crystal & symmetry & system & theory & remark & result & observed \\
\hline
Ti8PbGe3 & Imm2, no. 44 & - & DFT-PBEsol & - & formation enthalpy -0.5 eV/atom & - \\
Fr2PdH6 & Fm-3m, no. 225 & at 4 GPa & DFT-PBEsol & - & atomic volume 17 Å³ per atom & - \\
SiBr4 & I-42m, no. 121 & - & GLLB-SC & - & calculated band gap Eg 7.1 eV & - \\
WP & P6_3/mmc, no. 194 & started as wurtzite & DFT (r2SCAN) & - & density 10.11 g/cm³; nearest-neighbor distance averaged over all atoms 2.349 Å; lattice constant a 4.069 Å; lattice constant c 4.923 Å; minimum W–neighbor distance d_min 2.349 Å & WP (MnP type, Pnma): density = 12.06 g/cm³ (direct density measurement) \\
SnSi5 & Imm2, no. 44 & - & PET-OMAD-S (machine-learned potential) & without LO-TO splitting & ω_max(Γ) 488 cm⁻¹ & - \\
CdNbPd2 & P4/mmm, no. 123 & - & vdW-DF-C09 & - & atomic volume 16 Å³ per atom & - \\
MnIn2 & P4/mmm & - & hybrid DFT (HSE06) & without LO-TO splitting & ω_max(Γ) 208 cm⁻¹ & - \\
ordered Ti1.5Zr1.5Au & R32, no. 155 & - & DFT-PBEsol & - & formation enthalpy -0.4 eV/atom & - \\
In2Ga2As3Sb & P3m1, no. 156 & - & DFT (r2SCAN) & - & lattice constant a 4.228 Å; lattice constant c 14.05 Å; density 5.463 g/cm³; nearest-neighbor distance averaged over all atoms 2.554 Å; shortest Sb–neighbor distance in the first coordination shell 2.734 Å; maximum first-shell Sb–neighbour separation r_max 2.820 Å & - \\
Ag2Zn2TeO6 & C2/m & - & DFT-PBEsol & - & lattice constant a 5.341 Å; b 9.189 Å; lattice constant c 6.307 Å; density 6.186 g/cm³; nearest-neighbor distance averaged over all atoms 1.996 Å; conventional-cell β 98.57 degrees & - \\
ordered Sn0.625Si0.375 & P-43m, no. 215 & - & HSE03 & - & calculated band gap Eg 0.2 eV & - \\
CrFe2I6 & C2/m, no. 12 & - & BEEF-vdW & - & calculated band gap Eg 0.0 eV & - \\
AgMg2AlS4 & I-42m, no. 121 & - & PET-MAD-S 1.6 (machine-learned potential) & - & formation enthalpy -1.3 eV/atom & - \\
hcp Ir & - & +1.2% biaxial strain in the (11-20) plane & DFT (r2SCAN) & - & lattice constant a 2.749 Å; lattice constant c 4.473 Å; density 22.03 g/cm³; nearest-neighbor distance averaged over all atoms 2.707 Å; shortest Ir–neighbor distance in the first coordination shell 2.707 Å; maximum first-shell Ir–neighbour separation r_max 2.749 Å & unstrained Ir (Fm-3m): density = 22.4 g/cm³ (from specific gravity) \\
AuNiO2 & R-3m & - & DFT (LDA) & - & magnetization M 0.2 μ_B/atom & - \\
Zr2VN & Immm, no. 71 & - & optB88-vdW & doubtful: it includes the strain energy of another functional's geometry & formation enthalpy -0.9 eV/atom & - \\